DFT results

## fcc Ir(111) / L10 TiAl(101) junction, listed from the bottom up, matched at 4:2 surface cells, strained by up to 2.5%, close-packed rows parallel
PBEsol + Landauer transport results
remark: the same calculation in r2SCAN missed its lab check on sharp joins of pure metals; an idealized interface; its magnetic state is unsure
specific resistance: 1.12 fΩ m²
mean electron reflection probability (incident from the lower Ir): 72.5 %
mean electron reflection probability (incident from the upper TiAl): 42.0 %
Landauer conductance per area: 0.5093 ×10¹⁵ S/m²

## gas-phase dissociative ionization e⁻ + SeH(NEtMe) → SeH + NEtMe⁺ (rearranged) + 2 e⁻
ωB97M-V//ωB97X-D3(BJ) results
remark: not checked against measurements
thermochemical threshold energy at 0 K: 7.14 eV

## cubic AlNi (Pm-3m, No. 221), P in an interstitial position
r2SCAN meta-GGA results
remark: may depend on the cell's size
relaxation volume (216-site supercell): 24.6 Å³
distance from the defect atom to the nearest Ni atom: 2.07 Å

## the aqueous cleavage of the Si-O bond of Si(OSiH3)2F-OSiH3 (a cluster model of SiO2) by water (helped by HF), 3 further explicit waters, etchant at 1 mol/L, associative path
LC-ωPBE-D3(BJ)/SMD//B3LYP-D4 results
remark: this method missed its lab check; the change with temperature is unreliable
log10 of the Eyring rate per bond in s⁻¹ (80 °C, 1 mol/L of etchant): 1.0

## formation of the SnF2Cl⁺/Cl⁻ ion pair in electron collisions with free SnF2Cl2 molecules
r2SCAN-D4//ωB97X-D3(BJ) results
remark: not checked against measurements
thermochemical threshold energy at 0 K: 9.53 eV

## α-quartz SiO2 (P3221), N on O's site next to P on Si's site, charge +1, spin 1/2, about C1 symmetry, nucleus: O with 1 P at 1.53 Å and 1 Si at 1.67 Å, 2.52 Å from the atom with the most spin
DD-PBE0 on HSE06 geometries results
isotropic ¹⁷O hyperfine coupling a: -17.5 MHz
axial ¹⁷O hyperfine coupling b (A∥ = a + 2b): -6.55 MHz
quadrupole coupling eQVzz/h of ¹⁷O: -7.44 MHz
net spin on the atom (in its Voronoi cell): 0.033 electrons

## the gas-phase reaction MoO2(acac)2 → MoO(acac)2 + O, acac: acetylacetonate
a collision-limit estimate on PBE0-D3(BJ) with Lindemann falloff results
remark: not checked against measurements; a ground state's spin is unsure; the products need a change of spin
log10 of an upper bound on the rate constant in s⁻¹ (300 °C, in 100 Pa of N2): -29.1

## melt-quenched amorphous InGaZnO4 (quench rate 3 K/ps), O atom (bonded to 2 In, 1 Ga and 1 Zn; 3.86 Å from the defect) (the higher in coupling of 2 such) at interstitial H (charge +1; as a hydroxyl; nearest metals Ga at 2.3 Å, Ga at 2.4 Å, In at 2.6 Å, Ga at 3.0 Å and Ga at 3.0 Å)
r2SCAN meta-GGA results
remark: such values missed their lab check; a learned potential made the glass; the sign means little, as η is near 1
quadrupole coupling C_Q of ¹⁷O: 2.47 MHz
field-gradient asymmetry η: 0.98